Computed values

Compound & System & Theory & Remark & Shortest Al–Rh bond length between adsorbate and surface [angstrom] & Shortest I–Rh bond length between adsorbate and surface [angstrom] & Longest carbon-carbon bond length in the adsorbate [angstrom] & Adsorbate Al–O bond length [angstrom] & Adsorbate C–O bond length [angstrom] & Adsorbate Al–I bond length [angstrom] \\
\hline
Al(acac)I adsorbed on Al/Rh-terminated RhAl(110) & acac: acetylacetonate & rev-vdW-DF2 & a pose with a barely broken bond is lower; some starts fell apart, so it may be short-lived & 2.37 & 2.85 & 1.49 & 1.83 & 1.30 & 2.70 \\